Rh2Ga2Ge (P-3m1) was studied in r2SCAN meta-GGA, where its real part of the dielectric constant at a wavelength of 633 nm equals 6.4 and its imaginary part of the dielectric constant at a wavelength of 633 nm equals 19.
CaYIn4O8 (R3m) was studied in r2SCAN meta-GGA, where its real part of the dielectric constant at a wavelength of 633 nm equals 1.1 and its imaginary part of the dielectric constant at a wavelength of 633 nm equals 1.4.
Within r2SCAN meta-GGA, GaAl3 (Pmmm) is found to have a real part of the dielectric constant at a wavelength of 633 nm of -61 and an imaginary part of the dielectric constant at a wavelength of 633 nm of 27.
Within r2SCAN meta-GGA, MgHfPdAu (F-43m) is found to have a real part of the dielectric constant at a wavelength of 633 nm of -4.5 and an imaginary part of the dielectric constant at a wavelength of 633 nm of 6.1.